Computed values

According to r2SCAN+rVV10, Ce2SeS2 (space group Immm, no. 71) has an electron effective mass m* of 1.30 m_0.
At the r2SCAN+rVV10 level, Ga2BiP (space group I-42d, no. 122) shows an electron effective mass m* of 0.03 m_0.